Computed values

formula, symmetry, system, theory, remark, result
Mg5In, C2, "Mg-site Au (AuMg) (site 5 of 5), 1 in 50", TM, -, N(E) within ~0.4 eV of E_F 0.403 states/eV per atom
Pd2Si, P-62m, "Mn substituting for Si (site 1 of 2), 16.7% Mn", TPSS, -, N(E) within ~0.4 eV of E_F 0.340 states/eV per atom; spin polarisation near the Fermi level 7.32 %; total magnetization of the cell 4.679 μB; largest atomic spin magnetic moment 4.004 μB
SnNbVS6, P3m1, "S-site P (P_S) (site 5 of 6), 4.17% P", r2SCAN+D3(BJ), "doubtful: the cells may differ in a second way, such as a distortion that only some of them made, so their differences needn't come from the stated change", N(E) within ~0.4 eV of E_F 0.342 states/eV per atom; spin polarisation near the Fermi level 37.30 %; total magnetization of the cell 3.68 μB; largest atomic spin magnetic moment 1.296 μB
Ta, Fd-3m, -, LDA (VWN), -, N(E) within ~0.4 eV of E_F 1.074 states/eV per atom
CaCuZnAl, R3m, -, HISS, -, N(E) within ~0.4 eV of E_F 0.319 states/eV per atom
Ir2RhAl8, Immm, -, HSE12s, -, N(E) within ~0.4 eV of E_F 0.191 states/eV per atom
In2GaTe2Se, C2, "Se-site S (SSe), 1 in 5", hybrid DFT (HSE06), -, N(E) within ~0.4 eV of E_F 0.327 states/eV per atom
Ru2BiPb3, C2/m, -, HISS, -, N(E) within ~0.4 eV of E_F 0.321 states/eV per atom
CaNiAgGe, P4/nmm, "Ge-site Si (SiGe), 1 in 8", r2SCAN+SOC, -, N(E) within ~0.4 eV of E_F 0.564 states/eV per atom
Co5Ag3, P2/m, "neutral interstitial C (C_i), 32-atom cell", DFT (r2SCAN), -, N(E) within ~0.4 eV of E_F 0.695 states/eV per atom; spin polarisation near the Fermi level -59.68 %; total magnetization of the cell 35.37 μB; largest atomic spin magnetic moment 1.981 μB
HfTiAsP, P63mc, "P-site Se (SeP), 1 in 8", r2SCAN-L, -, N(E) within ~0.4 eV of E_F 0.388 states/eV per atom
NiCu, P63/mmc, "neutral vacancy on the Ni sublattice (VNi), 36-atom cell", r2SCAN+rVV10, doubtful, N(E) within ~0.4 eV of E_F 0.950 states/eV per atom; total magnetization of the cell 5.955 μB
Ca2Cu3Ga2, C2/m, "Ga-site Zn (ZnGa), 1 in 8", optB88-vdW, -, N(E) within ~0.4 eV of E_F 0.473 states/eV per atom
Sr3Ag2Zn2P4, P-3m1, "neutral P vacancy (4-fold site), 33-atom cell", DFT-PBEsol, -, N(E) within ~0.4 eV of E_F 0.175 states/eV per atom
CsCl-type RuSi, Pm-3m, -, LDA (VWN), -, N(E) within ~0.4 eV of E_F 0.152 states/eV per atom
Ba2Sr4MgIn, P4mm, -, DFT-PBEsol, -, N(E) within ~0.4 eV of E_F 1.108 states/eV per atom
BaMg2Au2, I4/mmm, "neutral Mg vacancy, 25-atom cell", HSE12, -, N(E) within ~0.4 eV of E_F 0.401 states/eV per atom
MgPd5Te, P4/mmm, -, DFT-PBEsol, -, N(E) within ~0.4 eV of E_F 0.287 states/eV per atom
TiV5W2, I4/mmm, "Ti-site Ta (Ta_Ti), 1 in 4", DFT (LDA), -, N(E) within ~0.4 eV of E_F 1.388 states/eV per atom
Pt3Ag5, P4/mmm, "Ag-site Cd (CdAg) (site 2 of 3), 1 in 20", DFT (r2SCAN), doubtful, N(E) within ~0.4 eV of E_F 0.690 states/eV per atom
YRh4CuGa2, P4/mmm, -, DFT-PBEsol, -, N(E) within ~0.4 eV of E_F 0.513 states/eV per atom
VW4Si10, Fmmm, -, rev-vdW-DF2, -, N(E) within ~0.4 eV of E_F 0.230 states/eV per atom
NiRh2O4, I41/amd, "O-site N (NO), 1 in 16", DFT (r2SCAN), doubtful: the cell isn't fully relaxed, N(E) within ~0.4 eV of E_F 0.247 states/eV per atom; spin polarisation near the Fermi level -36.81 %; total magnetization of the cell 8.995 μB; largest atomic spin magnetic moment 1.617 μB
CoSe, R3m, "Se-site Bi (BiSe), 1 in 15", hybrid DFT (HSE06), -, N(E) within ~0.4 eV of E_F 0.343 states/eV per atom